r²SCAN+U gives FeHfF6 in P-1, No. 2 a nearest neighbours (Hf–F) of 2.00 Å and a nearest neighbours (Fe–F) of 2.03 Å.
r²SCAN gives Zr3FeGe2 in Pnma, No. 62 a resistivity times mean free path along worst axis of 45.4 ×10⁻¹⁶ Ω m².
r²SCAN predicts that SrCa10Mg2 in Fmmm, No. 69 has a mean Bader charge (Sr) of 1.19 e and a mean Bader charge (Mg) of -2.05 e.
r²SCAN+rVV10 predicts that Ba2Sr2Bi2S in I4/mmm, No. 139 has an elastic constant (C11) of 82.1 GPa, an elastic constant (C12) of 8.1 GPa, an elastic constant (C13) of 11.7 GPa, an elastic constant (C33) of 75.2 GPa, an elastic constant (C44) of 13.7 GPa and an elastic constant (C66) of 17.6 GPa.
r²SCAN gives Ru2SbTe3 in Pm, No. 6 an interband ε2 (3 eV) of 22 and an interband ε2 (5 eV) of 11.
r²SCAN+rVV10 gives C17H14Cu2I2NP in P-1, No. 2 a distance to the next valence band of 0.02 eV.
r²SCAN gives Mg4IrPt3 in P4/mmm, No. 123 a plasma frequency of 5.30 eV, a rms Fermi velocity of 7.12 ×10⁵ m/s, a resistivity times mean free path of 14.4 ×10⁻¹⁶ Ω m², a lowest plasma frequency of 5.24 eV, a highest plasma frequency of 5.42 eV and a resistivity times mean free path along best axis of 12.9 ×10⁻¹⁶ Ω m².
r²SCAN gives LaPtP in P-6m2 a mean interband ε2 from 800 to 2500 nm of 11.